With r2SCAN meta-GGA, we obtain for Li₂PbO₃ (#15) a heat of formation of -1.6 eV/atom. Calculations on eta-Ta₂N₃ (#62) with DFT (PBE) yield a heat of formation of -1.0 eV/atom.